Computed values

Within LDA, GaAl<sub>2</sub>As<sub>2</sub>Sb (space group No. 156) is found to have a bulk modulus B of 66 GPa.

Within WC, Li<sub>3</sub>Cu (space group No. 221) is found to have a bulk modulus B of 30 GPa.

CuNi<sub>3</sub>Ag<sub>2</sub>Sn<sub>2</sub> (space group No. 25) was studied in SevenNet-l3i5 (machine-learned potential), where its bulk modulus B equals 122 GPa.

β-PdCu was studied in r²SCAN+rVV10, where its bulk modulus B equals 182 GPa.